DFT results

crystal; space group; case; method; remark; surface formation energy [J/m²]
Nb4TiN5; I4/mmm; (110) surface, 4.4 Å film; r2SCAN; doubtful: it includes the strain energy of another functional's geometry; 1.3
CaSO₄ (anhydrous calcium sulfate); F-43m; (110) slab, film thickness 6.0 Å; PBE; -; 0.2
Sc₂TiSiO₇; Cm; (010) slab, film thickness 13.1 Å; rigid-ion Morse (force field); -; 1.5
NbMoN₂; P-6m2; (11-20) slab, film thickness 4.4 Å; SevenNet-l3i5 (machine-learned potential); -; 1.3
Li₅Mg; P-62m; (10-10) slab, film thickness 9.1 Å; PBE; doubtful: it includes the strain energy of another functional's geometry; 0.5
RhAl₃; P4/mmm; (110) slab, film thickness 10.1 Å; LDA; doubtful: it includes the strain energy of another functional's geometry; 1.7
BaZrO₂; R3m; (11-20) slab, film thickness 7.5 Å; PBEsol; doubtful: it includes the strain energy of another functional's geometry; 0.2
RuCoCu₂; P3m1; (11-20) slab, film thickness 5.1 Å; PET-OMat-S (machine-learned potential); -; 2.1
NiAg; Pm-3m; (110) slab, film thickness 8.5 Å; EAM (force field); -; 1.1
CsKH₂F₄; I422; (100) slab, film thickness 5.9 Å; PET-MAD-S 1.6 (machine-learned potential); doubtful: the cells may differ in a second way, such as a distortion that only some of them made, so their differences needn't come from the stated change; 0.1
MgCdZn₂O₄; Cm; (010) slab, film thickness 8.3 Å; PBEsol; -; 1.0
KYF4; R-3m; (11-20) surface, 4.0 Å film; PBE; -; 0.2
NiCu; C2/m; (110) slab, film thickness 9.6 Å; PET-OMat-S (machine-learned potential); -; 2.2
SrAuSi₃; I4mm; (100) slab, film thickness 8.8 Å; MACE-MPA-0 (machine-learned potential); -; 0.7
RbKCu2O4; Amm2; (010) surface, 9.4 Å film; PW91; doubtful: it includes the strain energy of another functional's geometry; 0.3
LaYO₃ (lanthanum yttriate); P2₁/m; (010) slab, film thickness 7.5 Å; WC; doubtful: it includes the strain energy of another functional's geometry; 1.3
ordered Sc₀.₇₅Al₀.₂₅N; I4/mmm; (100) slab, film thickness 8.8 Å; PET-OMat-S (machine-learned potential); -; 1.0
GeSi2C2Sn; P3m1; (11-20) surface, 5.2 Å film; LDA; -; 1.2
Nb₂CN; Imm2; (100) slab, film thickness 7.5 Å; r2SCAN; doubtful: it includes the strain energy of another functional's geometry; 2.9
Heusler MnCo₂Si; -; (110) slab, film thickness 7.9 Å; vdW-DF2; doubtful: it includes the strain energy of another functional's geometry; 1.7
AlSb; I-4m2; (100) surface, 21.7 Å film; PBE; doubtful: it includes the strain energy of another functional's geometry; 0.4
Fe₂Ni₃; C2/m; (100) slab, film thickness 3.6 Å; MACE-MPA-0 (machine-learned potential); -; 2.1
IrCoGeSi; P21; (001) surface, 14.1 Å film; PBEsol; -; 1.7
IrPtSi2; Pmn21; (100) surface, 5.3 Å film; LDA; -; 2.2
ordered Ga₀.₂Al₀.₈As; I-4; (100) slab, film thickness 18.0 Å; PBE; doubtful: it includes the strain energy of another functional's geometry; 1.2
Ti₂RuCu; P4/mmm; (110) slab, film thickness 8.6 Å; PBEsol; -; 2.1
zinc-blende CdTe; F-43m; (110) surface, 9.1 Å film; PBEsol; -; 0.3
wurtzite aluminium nitride; -; (10-10) slab, film thickness 5.4 Å; PBE; -; 2.0
Ba2TiNbS6; P-3m1; (10-10) surface, 17.3 Å film; MACE-MPA-0 (machine-learned potential); -; 0.2
ordered W₀.₅Mo₀.₅Si₂; Cmmm; (010) slab, film thickness 11.7 Å; PBEsol; -; 2.7
GeO2; C2/m; (001) surface, 12.8 Å film; r2SCAN+D3(BJ); doubtful: it includes the strain energy of another functional's geometry; 0.7
η2-AlCu; -; (100) slab, film thickness 6.0 Å; r2SCAN; doubtful: it includes the strain energy of another functional's geometry; 1.5